Computed values

Compound; Case; Method; Remark; Result
hydroxylated monoclinic HfO2(-111), with 2.3 terminal OH and 2.3 bridging OH per nm²; reaction O-H* + GaEt3 → O-GaEt2* + C2H6 (first ligand exchange), 1.31 nm² cell; HSE06-D3(BJ)//r2SCAN+rVV10; "r2SCAN+rVV10 missed its lab check on barriers; a higher saddle may lie on the way; includes a rearrangement after desorption; other bonds change too"; overall barrier (largest rise from any state to a later one, desorption included) 0.81 eV
outward C diffusion at NiSi₂(111) (Si-terminated); C_sub → C_ads at 2.0 atoms nm⁻², minimum-energy sites, subsurface site taken within the first 2.58 Å; RPBE on rescaled rev-vdW-DF2 geometries; not checked against measurements; overall barrier (without zero-point energy) 0.34 eV
C penetration into Mo(110); C areal density 1.8 nm⁻², from the energetically preferred site in the top 2.15 Å to that 2.15–4.3 Å below the surface; RPBE on rescaled rev-vdW-DF2 geometries; -; overall barrier (without zero-point energy) 2.04 eV
C diffusion into the Al/Ni-terminated NiAl(110) surface; 1.4 × 10¹⁴ C atoms/cm², from the preferred adsorption site to the preferred site up to 2.15 Å below the surface; rev-vdW-DF2; not checked against measurements; "overall barrier (without zero-point energy) 0.91 eV; zero-point correction to the barrier -0.02 eV; rate prefactor (300 °C) 6.8e+12 s⁻¹"